Sc5ZrRu6 [Immm] by BEEF-vdW (remark: doubtful: it includes the strain energy of another functional's geometry) → formation enthalpy -0.60 eV/atom
ZnCrAlS4 [Imma] by r²SCAN+rVV10 → maximum spin magnetic moment on a single atom 2.859 μ_B
ZrTa₄C₃ [P6₃/mmc, no. 194], Ge replacing C (site 1 of 2), x_Ge = 16.7% by MN12-SX → density of electronic states g(E) within roughly 0.4 eV on either side of the Fermi level 0.440 states/eV per atom
Ta₈Co(110) surface [I4/mmm, no. 139], t_film = 13.5 Å by r²SCAN → ⟨dNN⟩ 2.729 angstrom, vertical distance between the film's topmost and bottommost nuclei 11.25 angstrom, minimum distance between any two atoms 2.565 angstrom